Calculated properties

| Crystal | Symmetry | System | Theory | Remark | Result |
|---|---|---|---|---|---|
| orthorhombic Si₂N₂O (disilicon dinitride oxide) | Cmc2₁, No. 36 | vacancy-boron pair (V_O–B_Si), charge 0, spin 1/2, about C1 symmetry, nucleus: N with 3 Si at 1.71 to 1.74 Å, 1.74 Å from the atom with the most spin | PBEsol on HSE06 geometries | - | isotropic part of the nitrogen-14 hyperfine tensor 30.5 MHz; ¹⁴N dipolar HFCC A_dip (A∥ = A_iso + 2A_dip) 3.22 MHz; ¹⁴N nuclear quadrupole coupling constant -2.09 MHz; atomic spin population (Voronoi partitioning) 0.070 electrons |
| AlAs (aluminum arsenide) | - | silicon interstitial (Siᵢ) | DD-RSH-CAM | a lower state may be missing; a charge may not be stable; this method missed its lab check | trap level Et − Ev (+2/+1) 1.37 eV; trap depth Ec − Et (+2/+1) 0.86 eV; trap level Et − Ev (+1/0) 1.40 eV; donor ionization energy (+1/0) 0.84 eV; acceptor ionization energy (0/-1) 2.09 eV; trap depth Ec − Et (0/-1) 0.14 eV |
| amorphous-phase In₂O₃ | - | O atom (neighbours In at 2.10 Å (which has 5 O), In at 2.21 Å (6 O), In at 2.21 Å (6 O); 2.48 Å from the defect) at an O vacancy (charge +2; the missing O was bonded to 3 In; nearest metals In at 2.5 Å, In at 2.7 Å, In at 2.8 Å, In at 2.9 Å and In at 3.6 Å) | r²SCAN | such values missed their lab check; a learned potential made the glass | ¹⁷O quadrupole coupling constant (C_Q) 3.27 MHz; η (EFG) 0.32 |
| gas-phase electron-impact dissociative ionization RuH₂(PF₃)₂ + e⁻ → PF₃⁺ + RuH₂(PF₃) + 2e⁻ | - | - | r2SCAN-D4//ωB97X-D3(BJ) | not checked against measurements | minimum energy thermochemically required for the reaction at 0 K 12.79 eV |
| gas-phase silylation Rh(CH2CHCHCH2)Cp + SiH4 → Rh(CH2CHCHCH2)(SiH3) + CpH | - | - | r2SCAN-D4//ωB97X-D3(BJ) | not checked against measurements; the saddle lies below the separated products; part of the path wasn't followed, so the barrier may be higher; a far lower saddle may exist | ΔH‡ (298 K, singlet path, vs. separated reactants) 97.2 kJ mol⁻¹ |
| CH₃CH(CH₃)NCHCHNC(CH₂)CH₃ on Al/Co-terminated CoAl(110) | - | - | rev-vdW-DF2 | this method missed its lab check | ΔE_ads (negative for stable adsorption) -3.95 eV; E_f [CH₄(g)/NH₃(g)/H₂(g) reference] 5.67 eV |
| clean (110) facet of W | - | reaction Hf(NMe2)4 → C8H23HfN4* + H* (by C-H scission; Hf(NMe2)4 = tetrakis(dimethylamido)hafnium) at a full inhibitor layer of butyl(dimethylamino)dimethylsilane (bound by SiMe2(nBu)(NMe2) → SiC8H20N* + ½ H2; 2.0 per nm²), slab cell with a surface area of 1.48 nm² | r2SCAN+rVV10 | not checked against measurements; the inhibitors move aside, over an unknown barrier | energy change of reaction from isolated reactants to adsorbed products -0.05 eV |
| amorphous Al2O3 with 7.2 OH per nm² | - | reaction O-H* + MoCl5 → O-MoCl4* + HCl at a full inhibitor layer of methanethiol (bound by MeSH + OH* → CH3S* + H2O; 4.5 per nm²), less one molecule per cell,, 1.11 nm² cell, gas at 10 Pa | transition-state theory on HSE06-D3(BJ)//r2SCAN+rVV10 | not checked against measurements; an unconfirmed saddle; one patch of a glass that a learned potential made; the slab has a lower form; with estimated vibrations | common logarithm of the net per-site reaction rate in s⁻¹ at 250 °C, competition from other reactions ignored -8.2; common logarithm of the net per-site reaction rate in s⁻¹ at 400 °C, competition from other reactions ignored -5.0; common logarithm of the net per-site reaction rate in s⁻¹ at 550 °C, competition from other reactions ignored -4.5 |